First-principles data

- bare Cu(111), reaction Ru(chd)(CO)3 → RuC8H7O2* + H* + CO* (in which further bonds part too; Ru(chd)(CO)3 = tricarbonyl(1,3-cyclohexadiene)ruthenium), 0.88 nm² cell: r2SCAN+rVV10 qB(reacting Cu, TS) from Bader charge analysis 0.20 e, qB(reacting C, TS) from Bader charge analysis -0.30 e, qB(reacting H, TS) from Bader charge analysis -0.13 e
- Cu2O(100) with 5.6 bridging OH per nm² (a model of copper's native oxide), reaction butanal → C4H7O* + H* (by C-H scission), 1.43 nm² cell: r2SCAN+rVV10 qB(reacting Cu, TS) from Bader charge analysis 0.65 e, qB(reacting O, TS) from Bader charge analysis -1.17 e, qB(reacting C, TS) from Bader charge analysis -0.27 e, qB(reacting H, TS) from Bader charge analysis 0.34 e